ZrTiGeSi3 in C2, (100) surface, 6.5 Å film / WC / E_vac − E_F: 3.95 eV
ZrIr₂In in I4/mmm, (100) slab, 6.4 Å film / hybrid DFT (HSE06) (remark: doubtful: it includes the strain energy of another functional's geometry) / surface energy γ: 2.22 J/m2
ordered BaAg₂Ga₁.₅Al₀.₅ in C222, neutral aluminum-on-silver antisite defect (site 1 of 3), 30-atom cell, from the pure elements / hybrid DFT (HSE06) (remark: doubtful: it includes the strain energy of another functional's geometry) / ΔE_f: -0.64 eV
ScPd in Pm-3m, neutral Pd vacancy, 32-atom cell, Sc-rich / hybrid DFT (HSE06) (remark: doubtful: it includes the strain energy of another functional's geometry) / ΔE_f: 0.29 eV